DFT results

Formula & System & Theory & Remark & Energy as two hydroxyls less that as the whole molecule [eV] \\
\hline
one extra H2O molecule (intact or dissociated into two OH groups) in amorphous In-Ga-Zn-O (In:Ga:Zn = 4:2:3) & at a site beside a void where it rests at charge 0 as two hydroxyls, with O bonded to Zn at 1.93 Å, Ga at 1.96 Å, and O bonded to Ga at 1.92 Å, Zn at 1.97 Å, In at 2.44 Å & HSE06 (relaxed in HSE06) & a learned potential made the glass; not checked against measurements, and a related check on crystals missed; one site in one model & -0.84 \\
one extra H2O molecule (intact or dissociated into two OH groups) in amorphous In-Ga-Zn-O (In:Ga:Zn = 2:1:1) & at a site beside a void where it rests at charge 0 as two hydroxyls, with O bonded to Zn at 2.07 Å, In at 2.16 Å, In at 2.55 Å, and O bonded to Zn at 1.99 Å, In at 2.10 Å & DFT-HSE06 & a learned potential made the glass; not checked against measurements, and a related check on crystals missed; one site in one model; includes a lasting rearrangement of the glass & -0.69 \\
one extra H2O molecule (intact or dissociated into two OH groups) in a-InGaZnO$_4$ (cooling rate 270 K/ps) & at a site beside a void where it rests at charge 0 as two hydroxyls, with O bonded to Ga at 1.88 Å, In at 2.14 Å, and O bonded to Ga at 1.90 Å, In at 2.24 Å & HSE06 (relaxed in HSE06) & a learned potential made the glass; not checked against measurements, and a related check on crystals missed; one site in one model; includes a lasting rearrangement of the glass & -0.44 \\
one added water molecule (whole or as two hydroxyls) in amorphous In-Ga oxide (In:Ga = 3:1) & at a site beside a void where it rests at charge 0 as two hydroxyls, with O bonded to Ga at 1.95 Å, In at 2.14 Å, In at 2.30 Å, and O bonded to Ga at 1.88 Å, In at 2.24 Å & HISS & a learned potential made the glass; not checked against measurements, and a related check on crystals missed; one site in one model; includes a lasting rearrangement of the glass & -1.32 \\
one added water molecule (whole or as two hydroxyls) in amorphous In-Ga oxide (In:Ga = 1:2) & at a site beside a void where it rests at charge 0 as two hydroxyls, with O bonded to Ga at 1.92 Å, Ga at 2.12 Å, In at 2.48 Å, and O bonded to Ga at 1.98 Å, Ga at 1.98 Å & DD-PBE0 & a learned potential made the glass; not checked against measurements, and a related check on crystals missed; one site in one model & -1.17 \\
one extra H2O molecule (intact or dissociated into two OH groups) in amorphous In-Ga-Zn-O (In:Ga:Zn = 1:3:2) & mean over sites beside voids & DFT-HSE06 & a learned potential made the glass; not checked against measurements, and a related check on crystals missed & -0.49 \\
one added water molecule (whole or as two hydroxyls) in amorphous In-Zn oxide (In:Zn = 1:5) & at a site beside a void where it rests at charge 0 as two hydroxyls, with O bonded to Zn at 1.94 Å, Zn at 1.98 Å, Zn at 2.30 Å, and O bonded to Zn at 1.97 Å, Zn at 2.16 Å, Zn at 2.22 Å & DD-PBE0 & a learned potential made the glass; not checked against measurements, and a related check on crystals missed; one site in one model & -1.09 \\
one added water molecule (whole or as two hydroxyls) in amorphous Ga-Zn oxide (Ga:Zn = 1:1) & at a site beside a void where it rests at charge 0 as two hydroxyls, with O bonded to Ga at 1.88 Å, Ga at 1.98 Å, and O bonded to Ga at 2.00 Å, Ga at 2.14 Å, Ga at 2.20 Å & HISS & a learned potential made the glass; not checked against measurements, and a related check on crystals missed; one site in one model & -0.12 \\
one added water molecule (whole or as two hydroxyls) in amorphous In-Ga-Zn oxide (In:Ga:Zn = 2:3:1) & at a site beside a void where it rests at charge 0 as two hydroxyls, with O bonded to In at 2.09 Å, In at 2.21 Å, and O bonded to Zn at 1.94 Å, In at 2.14 Å & DFT-r2SCAN & a learned potential made the glass; not checked against measurements, and a related check on crystals missed; one site in one model & -0.41 \\
one added water molecule (whole or as two hydroxyls) in amorphous In-Ga-Zn oxide (In:Ga:Zn = 1:4:1) & at a site beside a void where it rests at charge 0 as two hydroxyls, with O bonded to Ga at 1.97 Å, In at 2.19 Å, and O bonded to Ga at 1.97 Å, Ga at 2.04 Å, Zn at 2.44 Å & HSE06 (relaxed in HSE06) & a learned potential made the glass; not checked against measurements, and a related check on crystals missed; one site in one model; includes a lasting rearrangement of the glass & -0.24 \\
one extra H2O molecule (intact or dissociated into two OH groups) in amorphous In-Ga-Zn-O (In:Ga:Zn = 1:1:2) & at a site beside a void where it rests at charge 0 as two hydroxyls, with O bonded to Ga at 1.89 Å, Zn at 2.05 Å, and O bonded to Ga at 1.91 Å, In at 2.11 Å & DFT-r2SCAN & a learned potential made the glass; not checked against measurements, and a related check on crystals missed; one site in one model; includes a lasting rearrangement of the glass & -0.27 \\
one extra H2O molecule (intact or dissociated into two OH groups) in amorphous In-Ga-Zn-O (In:Ga:Zn = 3:1:1) & at a site beside a void where it rests at charge 0 as two hydroxyls, with O bonded to Zn at 2.04 Å, Zn at 2.08 Å, Zn at 2.12 Å, and O bonded to Ga at 2.10 Å, In at 2.12 Å, Zn at 2.12 Å & DFT-HSE06 & a learned potential made the glass; not checked against measurements, and a related check on crystals missed; one site in one model & -0.50 \\
one extra H2O molecule (intact or dissociated into two OH groups) in amorphous In-Ga-Zn-O (In:Ga:Zn = 5:1:6) & at a site beside a void where it rests at charge 0 as two hydroxyls, with O bonded to Zn at 2.09 Å, In at 2.27 Å, In at 2.30 Å, and O bonded to Zn at 1.96 Å, Zn at 2.05 Å, Zn at 2.23 Å & HISS & a learned potential made the glass; not checked against measurements, and a related check on crystals missed; one site in one model; includes a lasting rearrangement of the glass & -0.23 \\
one extra H2O molecule (intact or dissociated into two OH groups) in amorphous In-Ga-Zn-O (In:Ga:Zn = 3:2:1) & at a site beside a void where it rests at charge 0 as two hydroxyls, with O bonded to Ga at 1.98 Å, In at 2.23 Å, In at 2.44 Å, and O bonded to Ga at 1.97 Å, In at 2.18 Å & DFT-HSE06 & a learned potential made the glass; not checked against measurements, and a related check on crystals missed; one site in one model & -0.97 \\
one added water molecule (whole or as two hydroxyls) in amorphous In-Zn oxide (In:Zn = 2:1) & at a site beside a void where it rests at charge 0 as two hydroxyls, with O bonded to In at 2.20 Å, In at 2.31 Å, In at 2.40 Å, and O bonded to Zn at 2.02 Å, In at 2.26 Å & HISS & a learned potential made the glass; not checked against measurements, and a related check on crystals missed; one site in one model & -0.40 \\
one added water molecule (whole or as two hydroxyls) in amorphous In-Zn oxide (In:Zn = 5:1) & at a site beside a void where it rests at charge 0 as two hydroxyls, with O bonded to Zn at 2.01 Å, Zn at 2.06 Å, In at 2.16 Å, and O bonded to In at 2.25 Å, In at 2.27 Å, In at 2.28 Å & DD-PBE0 & a learned potential made the glass; not checked against measurements, and a related check on crystals missed; one site in one model; includes a lasting rearrangement of the glass & -0.55 \\
one H2O inserted into the amorphous In$_2$O$_3$ network as either an intact molecule or a pair of hydroxyls & at a site beside a void where it rests at charge 0 as two hydroxyls, with O bonded to In at 2.16 Å, In at 2.29 Å, In at 2.31 Å, and O bonded to In at 2.12 Å, In at 2.24 Å, In at 2.63 Å & DD-PBE0 & a learned potential made the glass; not checked against measurements, and a related check on crystals missed; one site in one model & -0.87 \\
one added water molecule (whole or as two hydroxyls) in amorphous In-Ga-Zn oxide (In:Ga:Zn = 2:1:2) & mean over sites beside voids & DFT-r2SCAN & a learned potential made the glass; not checked against measurements, and a related check on crystals missed & -0.22 \\
one added water molecule (whole or as two hydroxyls) in amorphous In-Zn oxide (In:Zn = 1:2) & at a site beside a void where it rests at charge 0 as two hydroxyls, with O bonded to Zn at 1.96 Å, Zn at 1.99 Å, In at 2.21 Å, and O bonded to Zn at 1.95 Å, Zn at 2.11 Å & DFT-HSE06 & a learned potential made the glass; not checked against measurements, and a related check on crystals missed; one site in one model & -0.13 \\
one added water molecule (whole or as two hydroxyls) in amorphous In-Zn oxide (In:Zn = 1:1) & at a site beside a void where it rests at charge 0 as two hydroxyls, with O bonded to Zn at 1.91 Å, Zn at 2.03 Å, In at 2.34 Å, and O bonded to Zn at 1.97 Å, In at 2.23 Å, Zn at 2.29 Å & DD-PBE0 & a learned potential made the glass; not checked against measurements, and a related check on crystals missed; one site in one model & -0.54 \\
one added water molecule (whole or as two hydroxyls) in amorphous Ga-Zn oxide (Ga:Zn = 2:1) & at a site beside a void where it rests at charge 0 as two hydroxyls, with O bonded to Zn at 1.98 Å, Zn at 2.31 Å, and O bonded to Ga at 1.91 Å, Zn at 1.98 Å & HSE06 (relaxed in HSE06) & a learned potential made the glass; not checked against measurements, and a related check on crystals missed; one site in one model; includes a lasting rearrangement of the glass & 0.02 \\
one added water molecule (whole or as two hydroxyls) in amorphous Ga-Zn oxide (Ga:Zn = 5:1) & at a site beside a void where it rests at charge 0 as two hydroxyls, with O bonded to Ga at 1.93 Å, Ga at 2.10 Å, and O bonded to Ga at 1.90 Å, Ga at 1.97 Å & HISS & a learned potential made the glass; not checked against measurements, and a related check on crystals missed; one site in one model & -0.06 \\
one extra H2O molecule (intact or dissociated into two OH groups) in amorphous In-Ga-Zn-O (In:Ga:Zn = 1:3:6) & at a site beside a void where it rests at charge 0 as two hydroxyls, with O bonded to Zn at 1.96 Å, Zn at 2.01 Å, Zn at 2.08 Å, and O bonded to Zn at 1.96 Å, Zn at 1.97 Å & HISS & a learned potential made the glass; not checked against measurements, and a related check on crystals missed; one site in one model & -0.60 \\
one added water molecule (whole or as two hydroxyls) in amorphous In-Ga-Zn oxide (In:Ga:Zn = 3:1:2) & at a site beside a void where it rests at charge 0 as two hydroxyls, with O bonded to Ga at 1.86 Å, Zn at 2.02 Å, and O bonded to In at 2.11 Å, In at 2.33 Å & DFT-r2SCAN & a learned potential made the glass; not checked against measurements, and a related check on crystals missed; one site in one model & -0.61 \\